Calculated properties

the Ti vacancy on Si/Ti-terminated C54 TiSi2(100) (unreconstructed (1×1) termination, lattice setting a < b < c) was studied in PBEsol + transition-state theory with r²SCAN vibrations (remark: the same calculation in r2SCAN missed its lab check on pure metals' adatoms; a lower path may exist; may depend on the cell's size; may not be converged with the cell's size; this ideal face wouldn't be stable in equilibrium), where its log10 of the defect diffusion coefficient along [0-11] in cm²/s at 300 °C equals -13.7.
Within PBEsol + transition-state theory with r²SCAN vibrations, an adsorbed silicon atom on the Si-terminated surface of (101)-oriented C11b MoSi<sub>2</sub> (without reconstruction, thermodynamically most stable termination) (remark: the same calculation in r2SCAN missed its lab check on pure metals' adatoms; this ideal face wouldn't be stable in equilibrium) is found to have a log10[D<sub>d</sub> (cm²/s)] across [010] at T = 300 °C of -7.2.
Al on Y's site paired with one Y vacancy in hexagonal Al<sub>3</sub>Y (space group P6<sub>3</sub>/mmc, No. 194) was studied in r²SCAN + transition-state theory with r²SCAN vibrations (remark: this method missed its lab check on diffusion in compounds), where its log10 of the defect diffusion coefficient along the c axis in cm²/s at 300 °C equals -27.2.
Within r²SCAN + transition-state theory with r²SCAN vibrations, the silicon adatom on the silicon-terminated (130) face of C49-phase ZrSi<sub>2</sub> (without reconstruction, thermodynamically most stable termination) (remark: this method missed its lab check on pure metals' adatoms; a lower path may exist; this ideal face wouldn't be stable in equilibrium) is found to have a log10 of the defect diffusion coefficient along [001] in cm²/s at 300 °C of -9.0.
Within r²SCAN + transition-state theory with r²SCAN vibrations, a surface Si vacancy on Si-terminated LaSi<sub>2</sub>(101) (ThSi<sub>2</sub> structure) (bulk-terminated surface) (remark: this method missed its lab check on pure metals' adatoms; its lowest form is 2 × Si vacancy plus Si adatom; a lower path may exist; a lower form of the defect may exist; may not be converged with the cell's size; uses lower magnetic states in which it wasn't relaxed; another, rearranged cut of this plane is lower; this ideal face wouldn't be stable in equilibrium) is found to have a log10[D<sub>d</sub> (cm²/s)] across [010] at T = 300 °C of -20.8.